DFT results

crystal  space group  functional  density of states within about 0.2 eV of the Fermi level [states/eV per atom]
intermetallic Nb4W5  I4/mmm, No. 139  vdW-DF2  0.572